Calculated properties

[r2SCAN] m-zirconium(IV) oxide, N-on-O substitution adjacent to a Ge-on-Zr substitution, q = +1, 3-coordinate O site, point group C1: N–O bond length at the defect = 1.489 Å, total spin magnetic moment = 0 μB